- ScMg2Zn intermetallic (I4/mmm, No. 139): DFT-PBEsol bulk resistivity at room temperature 17 μΩ cm